{"formula": "reaction Ru(CH2CHCH2)2(cod)* + O* → Ru(CH2CHCH2)(CH2CHCH)(cod)* + OH* on Ru(0001)", "case": "cod: 1,5-cyclooctadiene", "xc": "harmonic transition-state theory on RPBE//rev-vdW-DF2", "remark": "a lower path, on which other bonds change too, may exist", "log10 of the site-normalized forward rate constant in s⁻¹ at unit coverages, 200 °C": 1.5, "log10 of the site-normalized forward rate constant in s⁻¹ at unit coverages, 300 °C": 3.6, "log10 of the site-normalized forward rate constant in s⁻¹ at unit coverages, 400 °C": 5.1, "log10 of the reverse rate constant in s⁻¹ at 300 °C, per site at unit coverages": -3.6}
{"formula": "surface reaction SiF3I* → SiF3* + I* on the Ni-terminated δ-Ni2Si(100) surface (axes b < a < c)", "xc": "harmonic transition-state theory on r²SCAN+rVV10//rev-vdW-DF2", "remark": "the same calculation in rev-vdW-DF2 missed its lab check on barriers; DFT didn't follow the whole path", "log10(kf/s⁻¹) at 200 °C": 9.4, "log10(kf/s⁻¹) at 300 °C": 9.9, "log10(kf/s⁻¹) at 400 °C": 10.3, "log10 of the reverse rate constant in s⁻¹ at 300 °C, per site at unit coverages": -4.1, "log10 of the reactive sticking coefficient at 300 °C": 0.0}